{"formula": "Ti5Co2Pd13", "sg": "C2/m", "xc": "r²SCAN", "formation energy per atom [eV atom⁻¹]": -0.56}
{"formula": "scandium(III) sulfide", "sg": "C2/m", "xc": "r2SCAN+rVV10", "formation energy per atom [eV atom⁻¹]": -2.21, "experiment": "Sc2S3 (Fddd): formation enthalpy = -1171.5 kJ/mol (298 K)"}
{"formula": "TaMoO", "sg": "P4/mmm", "xc": "r²SCAN", "formation energy per atom [eV atom⁻¹]": -0.81}
{"formula": "niobium aluminum carbide (Nb3Al3C)", "sg": "Fd-3m", "xc": "r²SCAN", "formation energy per atom [eV atom⁻¹]": -0.51}